(100) Bi2Se2Te surface (#71), film thickness 10.6 Å / r²SCAN+rVV10 / ionisation energy 5.20 eV
KCdBiCl6 (P312), neutral Cl interstitial, 27-atom cell, from the pure elements / SevenNet-l3i5 (machine-learned potential) / formation energy E_f 0.24 eV
Cu2SiTe4 (#121), substitutional iodine impurity at the tellurium site, dopant: I, 5% / DFT-PBEsol / mean density of states in a window of roughly ±0.4 eV centred on EF 0.550 states/eV per atom
ZrS2 (zirconium disulphide) (#166), two-dimensional crystal, number of layers: 2 / DFT (LDA) / me* 0.42 m_0
Hf2Zr2NbN5 (#107), substitutional carbon impurity at the nitrogen site (next to 4 Hf and 2 Zr), on 1 of 25 sublattice sites / DFT-PBEsol / mean density of states in a window of roughly ±0.4 eV centred on EF 0.310 states/eV per atom
ScPt2In (#123) / DFT (r2SCAN) / a-axis lattice constant 3.456 Å / c lattice constant 5.911 Å / D_calc 12.94 g/cm³ / average nearest-neighbour interatomic distance 2.853 Å / shortest interatomic distance d_min 2.850 Å
SnPtSe4 (P-3m1), neutral Se vacancy (site 1 of 4), 48-atom cell, from the pure elements / r²SCAN+D3(BJ)-ATM (remark: doubtful: it includes the strain energy of another functional's geometry) / formation energy E_f 2.15 eV
Sc6ZrS8 (#225), neutral scandium vacancy, 30-atom supercell, referenced to the pure elements / DFT (r2SCAN) / formation energy E_f 1.73 eV
rock-salt plutonium telluride / DFT-PBEsol / mean density of states in a window of roughly ±0.4 eV centred on EF 3.406 states/eV per atom / degree of spin polarisation around EF 92.98 % / largest atomic spin magnetic moment 5.234 μ_B
(11-20) CaNi2Ga surface (#194), film thickness 10.2 Å / r²SCAN+rVV10 / theoretical band gap 0.00 eV
Ag2RuBr6, two-dimensional crystal / hybrid DFT (HSE06) / E_vac − E_CBM 6.22 eV
Ba2Mg3Si4 (#2), substitutional strontium impurity at the barium site (14-fold site), on 1 of 8 sublattice sites / MS0 (remark: doubtful: it includes the strain energy of another functional's geometry) / substitution energy E_sub 0.19 eV
RbCo3O6, film, in (010) orientation,, ≈13-Å-thick layer with the outermost Co substituted by Rh, indices in the ordered crystal's lattice basis / DFT (LDA) / largest atomic spin magnetic moment 0.480 μ_B
Zn2SiO4 (R-3) / hybrid DFT (HSE06) / me* 0.39 m_0
Hf5N4 (I4/m), (100) surface, 14.2 Å film / DFT (r2SCAN) / workfunction 2.78 eV
Mn5Al8 (R3m), Ti substituting for Mn (next to 8 Al and 4 Mn), 1 in 10 / DFT (r2SCAN) (remark: doubtful) / mean density of states in a window of roughly ±0.4 eV centred on EF 0.506 states/eV per atom / degree of spin polarisation around EF -16.13 % / net magnetic moment of the simulation cell (spin only) 25.86 μ_B / largest atomic spin magnetic moment 3.288 μ_B